Calculated properties

[rev-vdW-DF2] orthorhombic BO4V [No. 65]: a-axis lattice constant = 5.961 angstrom, b-axis lattice constant = 6.595 angstrom, unit-cell parameter c = 2.548 angstrom, mass density = 4.169 g cm⁻³, average nearest-neighbor distance = 1.733 angstrom
[SevenNet-l3i5 (machine-learned potential)] CaAl2HfO6 [R32]: mean atomic volume = 10 Å³ per atom
[PW91] trigonal scandium indium nitride (Sc2InN3) [No. 164]: C33 = 361.7 GPa, C44 = 89.99 GPa, Poisson's ratio νH in the Hill approximation = 0.244, longitudinal sound velocity vl (polycrystalline) = 7.701 km/s, speed of sound (shear waves, polycrystal) = 4.481 km/s, θD^el = 644.8 K
[r²SCAN] WO3 [P4/nmm], +2% uniaxial strain along [110]: calculated minimum vertical band gap = 0.564 eV [experimental value: unstrained WO3 (P21/c): smallest direct gap 3.5 eV (direct optical gap, photoelectrochemical)]
[PBEsol] orthorhombic Fe-Co-Ni compound Fe6CoNi [No. 38]: magnetic moment per atom = 2.2 μ_B/atom
[PBE+D3(BJ)] MoSeTe [P-6m2]: lowest ω_opt(Γ) (< 0 if imaginary) = 31.53 cm-1
[optB88-vdW] chalcopyrite As2CdSn (remark: without LO-TO splitting): highest-frequency Γ mode without LO–TO splitting = 207 cm-1
[LAK] orthorhombic ordered NaTa0.5Nb0.5O3 [No. 25], 6 GPa (remark: doubtful): me* = 0.48 m₀
[PBEsol] RuMo7 [P2/m]: density of electronic states g(E) within roughly 0.2 eV on either side of the Fermi level = 0.907 states/eV per atom
[PBE] CdSnO3 [R32], +2% biaxial strain in the (11-20) plane: strain energy Es = 5.525 meV per atom, half-trace of the in-plane stress tensor (compression negative) = 3.372 GPa
[rev-vdW-DF2] orthorhombic tin hafnium oxide (SnHfO4) [No. 65]: lowest ω_opt(Γ) (< 0 if imaginary) = 114.1 cm-1
[WC] orthorhombic Mn-Co-Pd-Ni compound MnCoPdNi [No. 25], +2% (010) biaxial strain: magnetic moment per atom = 1.6 μ_B/atom
[PBEsol] orthorhombic tungsten molybdenum silicide (WMo2Si6) [No. 21], +1% (010) biaxial strain: strain energy Es = 4.105 meV per atom, half-trace of the in-plane stress tensor (compression negative) = 5.138 GPa
[LDA] trigonal Fe-Pt-Ni compound FePt2Ni [No. 156]: density of electronic states g(E) within roughly 0.2 eV on either side of the Fermi level = 0.997 states/eV per atom, Fermi-surface average of vF = 3.500 10⁵ m/s, spin polarization near EF = -36.90 %, highest spin moment of any atom = 2.718 Bohr magnetons
[SCAN] Au4Al5Ga3 [P-43m] (remark: doubtful: it includes the strain energy of another functional's geometry): formation energy per atom = -0.6 eV per atom
[PBE] tetragonal ordered In0.5Al0.5YN2 [No. 115], +0.5% [100] uniaxial strain: strain energy Es = 0.095 meV per atom, uniaxial stress (+ tensile, − compressive) = 0.483 GPa